DFT results

Zn3HgCdSe5(1 0 0) slab in Imm2, slab thickness = 8.2 Å / HSE03 / IP: 5.9 eV
ZrTiFe2 in P4/mmm, (110) surface, 8.5 Å film / r2SCAN / near-Fermi-level density of states (DOS, window half-width ≈ 0.2 eV): 0.856 states/eV per atom
Mg4Au3As in R-3m, (10-10) surface, 6.7 Å film / HSE06 / theoretical energy gap: 0.0 eV
ScCoBN in P4/nmm, Bi substituting for Sc, 1 in 8 / r2SCAN / lattice constant a: 3.348 Å / c lattice constant: 7.314 Å / mean dopant–neighbour distance over the 5 closest atoms: 2.529 Å / relative change in volume per atom: 3.327 %
AlGa4Sb5(1 0 0) slab in I-4, slab thickness = 14.5 Å / HISS / conduction band minimum below the vacuum level: 4.0 eV
Ca3Ni4In4 in I-43m / LDA / near-Fermi-level density of states (DOS, window half-width ≈ 0.4 eV): 0.643 states/eV per atom
AlCr5(1 0 1) slab in P4/mmm, slab thickness = 5.5 Å / PBEsol+DMFT / max. long-lived d moment (PM state): 4.505 Bohr magnetons / maximum instantaneous local moment of a d shell: 4.569 Bohr magnetons
SnPbMgS3 in P3m1, Al substituting for Sn (Al_Sn), sublattice concentration 1/4 / LDA / energy of substitution: -0.3 eV
GaS in Pnnm, (100) surface, 10.4 Å film / mTASK / IP: 5.8 eV [lab value: GaS (P63/mmc): ionisation energy 6.5 eV]
Hf2S3 in C2/m / r2SCAN / closest atom–atom distance: 2.503 Å
RhIrMoW in Pmmm, neutral Ir vacancy (V_Ir), 32-atom cell, μi = μi(pure element) / r2SCAN / formation enthalpy: 4.1 eV
V2TiHf3Si4Ge2 in Pmm2 / r2SCAN / formation energy per atom: -0.3 eV atom⁻¹
tantalum arsenide in Pnma / PBEsol / theoretical energy gap: 0.0 eV
Ag5Pd4 in C2/m, Pt substituting for Pd (Pt_Pd) (next to 8 Ag and 4 Pd), sublattice concentration 1/16 / PBEsol / energy of substitution: 0.2 eV
PtTi2ScN(1 0 0) slab in I4/mcm, slab thickness = 11.4 Å / PBEsol / work function Φ: 3.1 eV
CoMn2O6, neutral Co-on-Mn antisite (Co_Mn) in a sheet, 27-atom supercell / r²SCAN+rVV10 (remark: not the ground state) / IP: 8.4 eV